- Cs₂TlIBr₂ (space group I4/mmm): r²SCAN+rVV10 effective mass of electrons in the (001) plane 0.26 m_e
- Cs₃RbV₂O₇ (space group C2/m): r2SCAN b-axis electron effective mass 3.7 m_e, me* (⊥ bc) 4.3 m_e, effective mass of electrons along the crystallographic c axis 6.9 m_e
- InPu₂Br₆ (space group P3̄1m): r²SCAN+rVV10 effective mass of electrons in the (001) plane 29 m_e
- ZnIn2S4 (space group I-42m): r2SCAN effective mass of electrons in the (001) plane 0.21 m_e, effective mass of electrons along the crystallographic c axis 0.24 m_e